Compound & Space group & System & Functional & Result \\
\hline
YCu2Si2 & I4/mmm & (102) surface & DFT-r2SCAN & surface energy 1.59 J/m² \\
AuTl3Bi & P42/mnm & - & DFT-r2SCAN & bulk modulus 30 GPa \\